{"formula": "BaSr3Ir8Cu2Sb6", "sg": "Fmm2", "xc": "r²SCAN", "average bond length from Ba to its 16 closest atoms [Å]": 3.463}